Task: estimate the r²SCAN result for PtAu2InBi (space group P3m1).
Answer: mean atomic volume 24.6 Å³ per atom